DFT results

Compound & System & Theory & Remark & Quadrupole coupling C_Q of ¹⁷O [MHz] & Field-gradient asymmetry η \\
\hline
amorphous-phase InGaZnO4 & O atom (bonded to 1 In, 1 Ga and 1 Zn; to 2 In, 1 Ga and 1 Zn without the defect; 2.47 Å from the defect) at interstitial H (charge -1; as H on metal; nearest metals In at 1.9 Å, In at 2.2 Å, Ga at 2.6 Å, Ga at 2.6 Å and Zn at 2.8 Å) & r2SCAN & such values missed their lab check; a learned potential made the glass; usually not the lowest form at this charge & 4.13 & 0.38 \\